Simulation summary

| crystal | case | functional | remark | E − E(bulk P42/mnm rutile + free NH3) at 0 K [meV per cation] | bulk energy difference ΔE (parent crystal minus P42/mnm rutile) [meV per cation] |
|---|---|---|---|---|---|
| freestanding anatase (I41/amd) TiO2 (112) slab with 6 cation layers | after adsorption of 1 NH3 per 29 Å² on each of the two surfaces | r2SCAN on r2SCAN+rVV10 geometries | not checked against measurements; these methods wrongly put other TiO2 phases below rutile | 45.7 | -42.5 |